Computed values

compound; system; functional; remark; result
initially bare Ge(100), with buckled dimers (p(2×2)), after adsorbing 6.3 HBr per nm²; 1.28 nm² cell; r²SCAN+rVV10; "a rebuilt layer, which a real surface needn't reach; from a provisional projection"; "arithmetic mean of the Br-Ge ICOHP over added Br atoms bonded to 1 Ge -5.66 eV; average covalent bond order ICOBI between Br and Ge for newly added Br bonded to 1 Ge 0.90"
gallium- and gadolinium-codoped wurtzite AlN, with 12.5% and 12.5% of cation sites occupied, respectively; no applied stress, one SQS realization with cell contents Al36Ga6Gd6N48; DFT (r2SCAN); the same calculation in r2SCAN+rVV10 missed its lab check; "optical dielectric constant normal to the c-axis 4.84; optical dielectric constant along the c-axis 4.96"